Calculated properties

Within HSE06, a pair made of Sn substituting for Hf and Si substituting for Hf (Sn(Hf)–Si(Hf)) in monoclinic hafnium(IV) oxide (P21/c, #14) (most stable configuration of each charge state) (remark: the supercell may bias an open shell's anisotropy; not checked against measurements) is found to have a thermodynamic transition level ε(+1/0) relative to the valence band maximum at a hydrostatic volumetric strain of -1.5% of 0.763 eV, a thermodynamic transition level ε(+1/0) relative to the valence band maximum at a hydrostatic volumetric strain of +1.5% of 0.832 eV, a defect level E(+1/0) − Ev, (001) biaxial strain of -2% of 0.704 eV, a defect level E(+1/0) − Ev, (001) biaxial strain of +2% of 0.947 eV, a Fermi level above EV at which the stable charge state changes between +1 and 0, at -1% strain under uniaxial stress along [100] of 0.786 eV and a Fermi level above EV at which the stable charge state changes between +1 and 0, at +1% strain under uniaxial stress along [100] of 0.791 eV.
Within HSE06, a pair made of Sn substituting for Si and Mg substituting for Si (Sn(Si)–Mg(Si)) in α-quartz silicon(IV) oxide (P3221, #154) (most stable configuration of each charge state) (remark: the supercell may bias an open shell's anisotropy; not checked against measurements) is found to have a thermodynamic transition level ε(-1/-2) relative to the valence band maximum at a hydrostatic volumetric strain of -1.5% of 3.257 eV, a thermodynamic transition level ε(-1/-2) relative to the valence band maximum at a hydrostatic volumetric strain of +1.5% of 3.194 eV, a defect level E(-1/-2) − Ev, (001) biaxial strain of -2% of 3.256 eV, a defect level E(-1/-2) − Ev, (001) biaxial strain of +2% of 3.161 eV, a thermodynamic transition level (-1/-2) relative to the valence band maximum, uniaxial stress along [100] giving -1% strain, energetically preferred orientation of 3.241 eV and a thermodynamic transition level (-1/-2) relative to the valence band maximum, uniaxial stress along [100] giving +1% strain, energetically preferred orientation of 3.201 eV.